hybrid DFT (HSE06) predicts that CoFeC$_2$N$_6$H$_{12}$S$_4$ (space group P1, triclinic) has a calculated least direct gap of 1.71 eV.
hybrid DFT (HSE06) predicts that CsCuFe$_2$Se$_3$S (space group Pc, monoclinic) has a calculated least direct gap of 1.96 eV and a calculated band gap with spin-orbit coupling of 1.60 eV.
r2SCAN+rVV10 gives ScInN2 (space group P-3m1) a calculated least direct gap of 0.94 eV.
DFT (r2SCAN) gives Cu$_4$WO$_5$ (space group C2, monoclinic) a calculated least direct gap of 1.00 eV.
hybrid DFT (HSE06) gives SrSiAs$_2$ (space group I$\bar{4}$2d, tetragonal) a calculated least direct gap of 1.70 eV.
hybrid DFT (HSE06) predicts that YPdRuO$_5$ (space group P2$_1$/c, monoclinic) has a calculated least direct gap of 1.67 eV and a density of 6.60 g/cm³.
r2SCAN+rVV10 predicts that BeNiHfS$_4$ (space group Pnma, orthorhombic) (no spin) has a calculated least direct gap of 0.32 eV.
hybrid DFT (HSE06) gives HgBeTe2 (space group Pna21) a calculated least direct gap of 1.89 eV and a calculated band gap with spin-orbit coupling of 1.56 eV.